WSi2 (I4/mmm), Si on W's site paired with one W vacancy; DFT-r2SCAN (remark: this method missed its lab check on diffusion in compounds; may not be converged with the cell's size); effective E_f of the defect in stoichiometric material at 300 °C: 5.68 eV